Calculated properties

Li2HgSiTe4 in I-42m, tetragonal, gap: HSE06, wavelength: 2000, thickness: 500 by an independent-particle absorption spectrum (r²SCAN+rVV10, shifted to HSE06's gap) => computed offset of the absorption edge above E_g 0.09 eV, polarization-dependent absorption edge shift 0.14 eV, abs. coeff. (2000 nm) 0.00 per μm, maximum theoretical power conversion efficiency (PCE) of a solar absorber layer 500 nm thick 27.1 %, RI at 2000 nm 2.78, birefringence (λ = 2000 nm) 0.151
AuCl in I41/amd, tetragonal by HSE06 => computed band-gap energy 2.38 eV
LiCa4N2F3 in C2/m, monoclinic by r²SCAN => computed band-gap energy 2.65 eV
Cu2PdGe in Pmmn, orthorhombic by r²SCAN => crystallographic density D_x 9.62 g/cm^3, cohesive energy (E_coh) 4.10 eV atom⁻¹, DOS(E_F) 0.339 per eV per atom
Cs2SnF6 in Fm-3m, cubic by r²SCAN => computed band-gap energy 6.78 eV
Th2N2Te in I4/mmm by HSE06 => net spin moment 0.00 μ_B/atom
yavapaiite-type BaSn(PO4)2 by r²SCAN+rVV10 => ε_s 9.3
Nb3C2S2 in P-3m1, trigonal by r²SCAN => atomic volume 14.8 Å³ per atom
Na2PbO3 in C2/m, monoclinic by r²SCAN => computed E_g (direct) 1.87 eV
KLaCdAs2 in Cmc21, orthorhombic by r²SCAN+rVV10 => ΔE_f -0.94 eV atom⁻¹
double perovskite LiBa2ReO6 by the Bethe-Salpeter equation (on r²SCAN's bands) => total oscillator strength density of the lowest-lying bright exciton 1.18 per nm³, singlet–triplet energy gap ΔE_ST 476.2 meV, oscillator strength f of the lowest-energy bright exciton, maximized over light polarization 1.2 per nm³, BSE-calculated electron–hole binding energy of the lowest-lying spin-singlet exciton 1.085 eV, energy separation from S_1 to the first bright excitonic state 548 meV, energy spacing from the lowest singlet exciton (S_1) to the first nondark one 548 meV
CuMgCl3 in R-3c, rhombohedral by the Bethe-Salpeter equation (on r²SCAN's bands) => BSE-calculated electron–hole binding energy of the lowest-lying spin-singlet exciton 0.803 eV, energy separation from S_1 to the first bright excitonic state 33 meV, total oscillator strength density of the lowest-lying bright exciton 0.80 per nm³
CsLiHgS2 in I-4m2, tetragonal by r²SCAN+rVV10 => computed E_g (direct) 1.69 eV
Th5P6 in C2/m, monoclinic by r²SCAN => net spin moment 0.00 μ_B/atom
PtUO4 in Immm, orthorhombic, temperature: 600, doping: 20 by scattering in proportion to the density of states in r²SCAN with spin-orbit coupling => n-type Seebeck coefficient S (n = 10²⁰ cm⁻³, T = 600 K, scattering rate ∝ DOS) -380 uV/K, p-type Seebeck coefficient S (10²⁰ cm⁻³, 600 K, DOS-proportional scattering) 157 uV/K
NaLi3I4 in Pmn21, orthorhombic by r²SCAN => ε_inf 2.92